[r2SCAN] CsLaHf2O6 (Cmmm): calculated band gap = 4.04 eV
[DD-RSH-CAM] B3 H13 Mg2 (Cc): calculated band gap = 10.16 eV
[HSE06] yttrium oxysulfate (C2/c): calculated band gap = 6.97 eV
[r²SCANh] B13 Li3 N14 (P21): calculated band gap = 2.66 eV
[r2SCAN] Eu2InTaO6 (P21/c): calculated band gap = 0.48 eV
[HSE06] Cl2 I2 Ta1 (Immm): calculated band gap = 0.68 eV
[r2SCAN] Cd2 Cs1 Li3 Se4 (P-3m1): calculated band gap = 1.74 eV
[r2SCAN] Be2 F2 O4 S1 (I-42m): calculated band gap = 7.47 eV
[HSE06] NaMnF4 (C2/m): calculated band gap = 4.37 eV
[HSEsol] KAu3S2 (P-3m1): calculated band gap = 2.08 eV
[r²SCAN0] cubic cesium calcium bromide: calculated band gap = 6.74 eV
[rev-vdW-DF2] Br2 Ge1 La2 (R-3m): calculated band gap = 0.40 eV